First-principles data

bare amorphous InGaZnO$_4$ substrate, C atom (bonded to 3 H and N; one of 6 alike) of intact adsorbed HfCp(NMe2)3, coverage 0.86 per nm²
functional: HSE06 ΔSCF on r2SCAN+rVV10 geometries
remark: its lab check passed, but had no case like this; one small patch, and a learned potential made the glass
C 1s XPS binding energy referred to the vacuum level of the surface before adsorption and calibrated to a single measured peak: 291.08 eV

SiCl$_4$ on Si(111) whose top Si atoms each carry one CH$_3$, coverage 0.87 per nm², intact
functional: RPA+rSE@PBEsol//r2SCAN+rVV10
remark: not checked against measurements
adsorption energy (negative if bound): -0.29 eV

attack of aqueous HCl on SiH(SiH$_3$)$_2$–H (molecular model of Si) with Si–H bond rupture, 3 further explicit waters, etchant at 1 mol/L, its parts already together, direct path with no adduct
functional: ωB97M-V/C-PCM//B3LYP-D4
remark: this method missed its lab check
free energy of the pre-reaction complex with respect to the isolated reactants at 25 °C: 36.6 kJ/mol
G(TS) − ΣG(isolated reactants) at 25 °C for Si–Cl formation and Si–H scission with transfer of 2 H: 107.8 kJ/mol
ΔG of the product complex vs. separated reactants (25 °C): -20.8 kJ/mol

CCHCCHO* dissociation to CCHCCO* + H* at the (10$\bar{1}$5) surface of ruthenium
functional: r2SCAN+rVV10//rev-vdW-DF2
remark: the same calculation in rev-vdW-DF2 missed its lab check
barrier height from the adsorbed reactant to the transition state: 1.01 eV

amorphous Ga-Zn oxide (Ga:Zn = 5:1), Ga atom (bonded to 4 O; 3.43 Å from the defect) at an O vacancy holding one H (charge +1; as H on metal; the missing O was bonded to 3 Ga; nearest metals Ga at 1.8 Å, Ga at 2.2 Å, Ga at 2.4 Å, Ga at 3.3 Å and Ga at 3.5 Å)
functional: LAK on r2SCAN geometries
remark: such values missed their lab check; a learned potential made the glass
C_Q(⁷¹Ga): 21.1 MHz

unsupported 6-cation-layer HfO$_2$ (101) slab cleaved from the tetragonal P42/nmc phase, indexed on a 3.6 × 3.6 × 5.2 Å cell, bare, doped with 1 Zr for Hf per 45 Å² cell, dopants in the second cation layer
functional: PBEsol on r2SCAN+rVV10 geometries
remark: the same calculation in r2SCAN+rVV10 missed its lab check; the doped film is only metastable; the doped film is only metastable with the dopants in the middle
segregation energy from the film's middle (negative if favorable): 0.007 eV per Zr

gaseous ZnEt2(NCMe), name: (acetonitrile)diethylzinc
functional: ωB97M-V//ωB97X-D3(BJ)
remark: the ion is at best metastable
nitrogen 2p content of the orbital containing the added electron in the relaxed negative ion: 37 %
carbon 2p content of the orbital containing the added electron in the relaxed negative ion: 31 %
carbon 2s content of the orbital containing the added electron in the relaxed negative ion: 13 %
hydrogen 1s content of the orbital containing the added electron in the relaxed negative ion: 6 %
portion of the geometry-optimised anion's extra-electron orbital falling outside the shells occupied in the free atoms: 13 %
root-mean-square orbital radius r$_{rms}$ of the excess electron (relaxed anion): 1.9 Å

gas-phase dissociation Ni(acac)2⁺ → Ni(acac) + acac⁺ (rearranged), acac: acetylacetonato
functional: ωB97M-V//ωB97X-D3(BJ)
remark: not checked against measurements; a ground state's spin is unsure; spin-contaminated
reaction energy for dissociation at 0 K: 4.17 eV

gas-phase dissociative electron attachment e⁻ + GeH(OMe)2 → GeH(OMe) + OCH3⁻
functional: r2SCAN-D4//ωB97X-D3(BJ)
remark: not checked against measurements
minimum energy thermochemically required for the reaction at 0 K: 0.77 eV

germanium–tin neutral-atom pair in isolation, lowest electronic state found, relative to the separate atoms
functional: scalar-relativistic r2SCAN
remark: not checked against measurements
pair interaction energy at an interatomic distance of 0.3 Å: 9712.0 eV
pair interaction energy at an interatomic distance of 0.35 Å: 6535.2 eV
pair interaction energy at an interatomic distance of 0.4 Å: 4612.6 eV
pair interaction energy at an interatomic distance of 0.45 Å: 3270.3 eV
pair interaction energy at an interatomic distance of 0.5 Å: 2331.3 eV
pair interaction energy at an interatomic distance of 0.6 Å: 1282.7 eV

amorphous InGaZnO_x (In/Ga/Zn molar ratio 1/1/2), O atom (bonded to 1 In, 1 Ga and 1 Zn; 2.85 Å from the defect) at an O vacancy holding one H (charge -1; as H on metal; the missing O was bonded to 2 Ga and 1 Zn; nearest metals Ga at 1.6 Å, Zn at 2.0 Å, In at 3.0 Å, Zn at 3.2 Å and Zn at 3.4 Å)
functional: r²SCAN
remark: such values missed their lab check; a learned potential made the glass; it may ionize in a larger cell; metals trap two of the electrons, and in HSE06 such forms are almost never as stable as charge +1; includes a lasting rearrangement of the glass
¹⁷O QCC (C_Q): 5.49 MHz
electric field gradient asymmetry parameter: 0.17

electron-impact fragmentation of CClBr$_3$ gas into the cation CBr$_3$⁺ and the atomic anion Cl⁻
functional: ωB97M-V//ωB97X-D3(BJ)
remark: not checked against measurements
minimum energy thermochemically required for the reaction at 0 K: 7.14 eV